{"compound": "ZrRhAs(010) slab", "space_group": "Pnma, no. 62", "system": "3.9 Å slab", "method": "HSE06", "calculated band gap [eV]": 0.00}
{"compound": "W3Si5C8", "space_group": "Cm, no. 8", "system": "gallium-on-silicon substitution (site 5 of 5), 1/10 substitution", "method": "r2SCAN+SOC", "remark": "doubtful: it includes the strain energy of another functional's geometry", "substitution energy [eV]": 1.26}
{"compound": "CuAlTe2", "space_group": "I-42d", "system": "W substituting for Cu, 1 in 8", "method": "LDA", "remark": "doubtful: it includes the strain energy of another functional's geometry", "substitution energy [eV]": 5.00}
{"compound": "Y8Si3Te3Se", "space_group": "R-3m, no. 166", "system": "neutral tellurium vacancy defect, 30-site supercell, all Δμ = 0 relative to the elemental phases", "method": "PBEsol", "formation energy [eV]": 3.78}
{"compound": "Sr2InAuN2", "space_group": "P4mm, no. 99", "method": "SevenNet-0 (machine-learned potential)", "energy of mixing from SrInN and SrAuN in the P4/nmm structure [meV/atom]": -92.89}
{"compound": "RuPdAs", "space_group": "F-43m, no. 216", "system": "neutral palladium vacancy defect, 48-site supercell, all Δμ = 0 relative to the elemental phases", "method": "r2SCAN+D3(BJ)-ATM", "formation energy [eV]": 1.12}
{"compound": "Ca2Ni3AgSb4", "space_group": "P-4m2", "method": "r2SCAN", "lattice constant a [Å]": 4.457, "lattice constant c [Å]": 10.51}
{"compound": "AuBi", "system": "(001)-oriented slab, around 12 Å in thickness", "method": "PBEsol", "calculated band gap [eV]": 0.00}
{"compound": "NiAl2O4", "space_group": "I41/amd, no. 141", "system": "manganese-on-aluminum substitution, 1/8 substitution", "method": "r2SCAN", "density of states within about 0.4 eV of the Fermi level [states/eV per atom]": 0.436, "spin polarisation near the Fermi level [%]": -99.64, "net spin moment of the cell [μB]": 10, "largest spin moment on one atom [μB]": 2.445}
{"compound": "Ag9In4", "space_group": "P-43m", "system": "neutral Ag-on-In antisite (9-fold site), 52-atom cell, Ag-rich", "method": "r2SCAN", "remark": "doubtful", "formation energy [eV]": -0.20}
{"compound": "SrBe2PAs", "space_group": "I4mm, no. 107", "system": "neutral beryllium vacancy defect, periodic cell with 25 atoms", "method": "r2SCAN", "remark": "doubtful: the moment doesn't fit the electron count, so bands are partly filled on this k-mesh", "net spin moment of the cell [μB]": 0.678, "largest spin moment on one atom [μB]": 0.066}
{"compound": "AuCuIn", "system": "(001)-oriented slab, roughly 14 angstroms thick, using the ordered phase's crystallographic axes", "method": "PBEsol", "density of states within about 0.2 eV of the Fermi level [states/eV per atom]": 0.317}
{"compound": "Cu4Hg2Sn2SeSTe6", "space_group": "Cm", "method": "MACE-MPA-0 (machine-learned potential)", "shear modulus (Hill average) [GPa]": 15.62, "Young's modulus (Hill average) [GPa]": 41.69, "highest zone-centre vibration of the computed cell [cm⁻¹]": 255.5, "energy of mixing from Cu2HgSnSeTe3 and Cu2HgSnSTe3 in the Cm structure [meV/atom]": -0.055, "Poisson's ratio (Hill average)": 0.334, "longitudinal speed of sound in a polycrystal [km/s]": 3.166}
{"compound": "α-Hf(0001) slab", "system": "7.5 Å slab", "method": "rSCAN", "remark": "doubtful: it includes the strain energy of another functional's geometry", "surface energy [J/m2]": 1.97}
{"compound": "CoCu8(101) slab", "space_group": "I4/mmm, no. 139", "system": "9.7 Å slab", "method": "HSE06", "density of states within about 0.2 eV of the Fermi level [states/eV per atom]": 0.272, "spin polarisation near the Fermi level [%]": -7.95, "largest spin moment on one atom [μB]": 2.009}
{"compound": "Mg2MoWN4", "space_group": "C2/m, no. 12", "method": "SevenNet-0 (machine-learned potential)", "transverse speed of sound in a polycrystal [km/s]": 3.037, "elastic Debye temperature [K]": 475.1}